Calculated properties

Within DFT-r2SCAN, SrPd2Al2 (space group P4/nmm, no. 129) is found to have a D_calc of 5.87 g/cm3, an energy above the convex hull of competing phases of 14 meV per atom, an atomisation energy per atom of 4.21 eV/atom and a DOS(EF) of 0.49 per eV per atom.

Sr2Pd2Zn (space group Immm, no. 71) was studied in DFT-r2SCAN, where its D_calc equals 6.27 g/cm3, its energy above the convex hull of competing phases equals -10 meV per atom, its atomisation energy per atom equals 3.26 eV/atom and its DOS(EF) equals 0.47 per eV per atom.

Within DFT-PBEsol, BaTh3P4 (space group Pm-3m) is found to have a D_calc of 7.65 g/cm3 and a DOS(EF) of 0.38 per eV per atom.

Within DFT-r2SCAN, NaGaSn (space group P-6m2) is found to have a D_calc of 5.04 g/cm3, an atomisation energy per atom of 2.63 eV/atom and a DOS(EF) of 0.05 per eV per atom.

RbPtTl4Se2 (space group P4/mmm) was studied in DFT-PBEsol, where its D_calc equals 8.84 g/cm3 and its DOS(EF) equals 0.37 per eV per atom.

Within r2SCAN+rVV10, Tl3Ag2BiTe4 (space group C2/m, no. 12) is found to have a D_calc of 8.28 g/cm3.

Within DFT-r2SCAN, Sc3Ir3SiP2 (space group P-62m, no. 189) is found to have a D_calc of 9.72 g/cm3, an atomisation energy per atom of 6.34 eV/atom and a DOS(EF) of 0.347 per eV per atom.

cubic Co3O4 was studied in r2SCAN+U, where its D_calc equals 6.05 g/cm3. When it is measured, the density is 6.17 g/cm³ (spinel, X-ray density).

Within DFT-r2SCAN, rock-salt BaS (space group Fm-3m, no. 225) is found to have a D_calc of 4.24 g/cm3, an energy above the convex hull of competing phases of -330 meV per atom and an atomisation energy per atom of 4.92 eV/atom. As measured, it has a density of 4.25 g/cm³ and a cohesive energy of 226 kcal/mol (298 K).

Within DFT-r2SCAN, SnBrF (space group P4/nmm) is found to have a D_calc of 5.45 g/cm3, an energy above the convex hull of competing phases of 58 meV per atom and an atomisation energy per atom of 3.40 eV/atom.

Sn4As3 (space group R-3m) was studied in r2SCAN+rVV10, where its D_calc equals 6.66 g/cm3, its energy above the convex hull of competing phases equals -7 meV per atom, its atomisation energy per atom equals 3.38 eV/atom and its DOS(EF) equals 0.26 per eV per atom.

AcRhF6 (space group R-3, no. 148) was studied in DFT-r2SCAN, where its D_calc equals 7.21 g/cm3, its energy above the convex hull of competing phases equals 1 meV per atom and its atomisation energy per atom equals 4.97 eV/atom.

BaCaCdBiAs (space group Cmc21, no. 36) was studied in DFT-r2SCAN, where its D_calc equals 5.85 g/cm3, its energy above the convex hull of competing phases equals 97 meV per atom and its atomisation energy per atom equals 3.03 eV/atom.

Within DFT-PBEsol, Ir2GaGe (space group Fm-3m, no. 225) is found to have a D_calc of 15.52 g/cm3 and a DOS(EF) of 1.24 per eV per atom.

Within r2SCAN+rVV10, CaCu4P2 (space group R-3m) is found to have a D_calc of 5.81 g/cm3, an energy above the convex hull of competing phases of 41 meV per atom, an atomisation energy per atom of 4.17 eV/atom and a DOS(EF) of 0.19 per eV per atom.

CdI2-type PbI2 was studied in DFT-r2SCAN, where its D_calc equals 5.64 g/cm3, its energy above the convex hull of competing phases equals -766 meV per atom and its atomisation energy per atom equals 2.54 eV/atom. Experimentally, it has a density of 6.16 g/cm³ (hexagonal (brucite type)) and a cohesive energy of 1.97 eV per atom.